Simulation summary

rev-vdW-DF2 run on transfer of CH₃NCH₂ from adsorbed W(CH₃NCH₂) to the W(110) surface, leaving a W adatom finished: r(W···N) of the scissile bond in the transition structure = 2.90 Å, imaginary frequency of the transition state (magnitude, rigid slab) = 160 cm⁻¹, net Bader charge on the adsorbate in the activated complex = -0.90 e, ZPE(TS) − ZPE(reactant state) = -0.03 eV
rev-vdW-DF2 run on reaction W(CH3C(CH2)(CH3)N)((CH3)3CN)* → W((CH3)3CN)* + CH3C(CH2)(CH3)N* on Si-terminated tetragonal WSi2(112) (remark: the saddle has no imaginary mode on a rigid slab) finished: r(W···N) of the scissile bond in the transition structure = 3.06 Å, net Bader charge on the adsorbate in the activated complex = -1.85 e, ZPE(TS) − ZPE(reactant state) = -0.04 eV